Calculated properties

Compound  Symmetry  Case  Functional  Result
Na3BrI2  P-3m1, No. 164  biaxial ε_∥ = +2%, (0001) plane  DFT (PBE)  E(ε) − E(0) 1.773 meV/atom; mean in-plane stress (negative in compression) 0.547 GPa
BaZrSi2O7  Imma, No. 74  -  DFT (PBE)  V/N 11 A^3/atom
ZnAl2SiN4  Pm, No. 6  -  DFT (PBE)  CBM effective mass 0.31 m₀
GeSi3  R3m  -0.75% biaxial strain in the (0001) plane  GFN1-xTB (tight binding)  lowest zone-center optical phonon frequency (negative if imaginary) 78.83 cm^-1